Calculated properties

| crystal | symmetry | system | theory | remark | result |
|---|---|---|---|---|---|
| amorphous Ga-Zn oxide (Ga:Zn = 1:5) | - | O atom (neighbours Zn at 1.95 Å (which has 4 O), Zn at 1.97 Å (4 O), Zn at 1.99 Å (4 O), Zn at 2.01 Å (4 O); 2.16 Å from the defect) at an O vacancy (charge +2; the missing O was bonded to 4 Zn; nearest metals Zn at 2.1 Å, Zn at 2.4 Å, Zn at 2.5 Å, Zn at 2.5 Å and Zn at 3.0 Å) | r2SCAN with half a core hole | such values missed their lab check; a learned potential made the glass | O K-edge absorption onset shift relative to the same atom without the defect 0.00 eV; defect-induced shift of the same atom's O K-edge absorption centroid -0.28 eV |
| regular La-O bond near the a-La2O3/a-SiO2 interface | - | 0.1 Å into the amorphous SiO2 from interface 1, total charge 0, reaction: La-O + H2O → La-OH + H-O | DFT (r2SCAN) | one path at one site in one model; the bonds that change differ from those named; an end point may not be fully relaxed; only H's modes are counted, with one too many at the saddle; not checked against measurements | change in forward barrier height due to zero-point energy, for hydrogen -0.015 eV; zero-point vibrational energy (ZPVE) correction to the forward barrier height, deuterium case -0.011 eV; ΔE_ZPE,rev (H) -0.008 eV; zero-point contribution to the barrier of the back reaction with deuterium -0.006 eV; reaction ZPE change, products minus reactants, with ¹H -0.007 eV; ΔZPE of reaction for D -0.005 eV |
| CO2 on Si(100)-(2×1) with each dimer atom capped by a single F | - | molecular adsorption, coverage 0.85 nm⁻² | HSE06-D3//r2SCAN+rVV10 | not checked against measurements; at best metastable, as a reacted form is lower in r2SCAN+rVV10 | ΔE_ads (negative means binding) -0.33 eV |
| beta-SiC | - | magnesium incorporated on the silicon sublattice (Mg_{Si}), 3C polytype, charge 0, spin 1, about C3v symmetry, nucleus: Si with 4 C at 1.86 to 1.89 Å, 1.86 Å from the atom with the most spin, mean of 6 alike | r2SCAN on HSE06 geometries | the isotropic part lacks core polarization | ²⁹Si isotropic hf coupling (A_xx + A_yy + A_zz)/3 10.3 MHz; axial component b of the ²⁹Si hyperfine tensor (A∥ = a + 2b) -0.59 MHz |
| Cl_1 on Al(100) | - | - | r2SCAN+rVV10 | not checked against measurements | E_b of the adatom relative to the free atom (negative = bound) -3.513 eV |
| monoclinic HfO2 | P21/c, #14 | sulfur incorporated on the oxygen sublattice next to tin incorporated on the hafnium sublattice (S_{O}–Sn_{Hf}), charge +4, at a 3-fold site of O, C1 symmetry, atom: the defect's S, with 2 O, 1 Sn and 2 Hf as neighbours | DFT (r2SCAN) | - | maximum eigenvalue of the atom's 3×3 on-site Hessian block (all other atoms frozen) 43.8 eV/Å²; self-force constant along the middle principal axis with the rest of the lattice frozen 31.9 eV/Å²; smallest eigenvalue of the on-site force-constant matrix with all other atoms held fixed 23.2 eV/Å² |
| (CH3)2NNH2(a) → N(CH3)2(a) + NH2(a) on iodine-precovered molybdenum (110) at 5.3 I nm⁻² | - | simulation cell of 1.12 nm² in the surface plane | harmonic transition-state theory on rev-vdW-DF2 | this method missed its lab check on clean surfaces' barriers; the barrier may be too high, as the path starts above the reactants' lowest state; the layer rearranges into a higher form than its reference, and a lower one may exist; may be too fast, as any rise to the separated fragments isn't counted | log10 of the forward rate coefficient in s⁻¹ at 200 °C 4.6; log10 of the forward rate coefficient in s⁻¹ at 300 °C 5.9; log10 of the forward rate coefficient in s⁻¹ at 400 °C 6.9 |
| a shorted capacitor of wurtzite Zn0.67Mg0.33O (0001) between W(110) electrodes | - | 8 cation planes thick, ordered alloy with zigzag chains of the rarer cation, bcc W strained to fit the film, single domain, planes counted from the interface that the polarization points away from | r2SCAN+rVV10 | not checked against measurements; the electrode is strained by up to 5.7%; an interface reacted | polar cation–anion off-centring along the film normal in cation layer 7 0.61 Å; polar cation–anion off-centring along the film normal in cation layer 8 0.61 Å |
| diamond-cubic Ge | Fd-3m, #227 | carbon at a substitutional site next to phosphorus at a substitutional site (C_{Ge}–P_{Ge}), net magnetization 1 μB (q = 0), 0 μB (q = -1) | DFT (r2SCAN) | the pair isn't bound at some charges; such energies were too low in their lab check | Franck-Condon photoionization energy for electron release from charge -1 0.16 eV; vertical photoluminescence energy for hole capture at charge -1 0.29 eV |
| amorphous In2O3 | - | O atom (neighbours In at 2.01 Å (which has 5 O), In at 2.08 Å (5 O), In at 2.09 Å (5 O); 2.44 Å from the defect) at an O vacancy (charge +2; the missing O was bonded to 3 In; nearest metals In at 2.1 Å, In at 2.2 Å, In at 2.4 Å, In at 2.8 Å and In at 3.3 Å), 1 eV broadening, energy scale calibrated to ZnO's measured peak | r2SCAN with half a core hole | not checked against measurements; a learned potential made the glass | maximum cross-section σ_max of the 1st of 5 O K-edge absorption peaks 0.77 Mb; absolute height of the 2nd of 5 peaks in the oxygen K-edge absorption spectrum 0.85 Mb; O K-edge XANES peak cross-section (peak 3 of 5) 0.75 Mb; cross section at the 4th of 5 maxima in the O K-edge XANES 0.78 Mb; cross section at the 5th of 5 maxima in the O K-edge XANES 0.39 Mb |
| interstitial O near the SiO2/Si0.75Ge0.25(110) interface, with the Si0.75Ge0.25 strained to Si | - | 9.2 Å into the Si0.75Ge0.25 from interface 2, bonded to 2 Si at charge 0 | TASK | one site in one model; shallow levels aren't counted | lowest-energy charge state over the entire Si0.75Ge0.25 bandgap 0.00 e |
| amorphous multicomponent oxide with In, Ga and Zn cations in a mole ratio of 2:1:3 | - | Ga atom (with a share of the trapped electrons; neighbours O at 1.88, 1.93 and 1.96 Å; nearest metal Zn at 2.65 Å; 1.74 Å from the defect) at an O vacancy holding one H (charge -1; as H on metal; the missing O was bonded to 1 In, 1 Ga and 1 Zn; nearest metals Zn at 1.7 Å, Ga at 1.7 Å, In at 2.3 Å, In at 2.8 Å and Zn at 3.2 Å) | LAK ΔSCF on r2SCAN geometries | not checked against measurements; a learned potential made the glass; it may ionize in a larger cell; metals trap two of the electrons, and in HSE06 such forms are almost never as stable as charge +1; without the cell's charged background, about 0.2 eV higher per unit of positive charge | gallium 2p core-level binding energy minus its mean value in the film without defects -0.91 eV |
| clean palladium (111) surface | - | reaction H2O → OH* + H* (dissociative adsorption), 1.05 nm² slab cell | r2SCAN+rVV10 | r2SCAN+rVV10's magnetism here may be an artefact | change in activation energy on including ZPE, with the adsorbed state as the initial state -0.21 eV; ZPE(TS) − ZPE(separated reactants) -0.14 eV; ΔE_ZPE of adsorption, prior to reaction 0.07 eV; zero-point energy correction to the reaction energy from the separated reactants to the product -0.06 eV |
| baddeleyite (ZrO2) | - | niobium incorporated on the zirconium sublattice next to an interstitial hydrogen atom (Nb_{Zr}–H_{i}), most stable geometry for each charge state | DD-r2SCAN | not checked against measurements | relaxation volume in charge state +1 with the Fermi level at the valence band maximum -3.0 Å^3; relaxation volume in charge state +1 with the Fermi level at the conduction band minimum -2.7 Å^3 |
| amorphous Si3N4 with 4.3 NH2 and 4.3 NH per nm² | - | band of the antisymmetric N-H stretch of NH2 bonded to Si (the lower in wavenumber of 2 such; one mode per cell) at the reacting site before the step N-H* + HfCl4 → N-HfCl3* + HCl, 1.2 nm² cell | DFT (PBEsol) | one small patch, and a learned potential made the glass | mean bond length ⟨r⟩ of the stretching bonds 1.025 Å |
| alpha-Al2O3 | - | fluorine incorporated on the oxygen sublattice next to a vacant oxygen site (F_{O}–Va_{O}), net magnetization 1 μB (q = 0), 0 μB (q = -1) | HISS | this method missed its lab check | charge-state transition level (0/-) referenced to the VBM 7.86 eV; charge-state transition level (0/-) under the CBM 1.59 eV |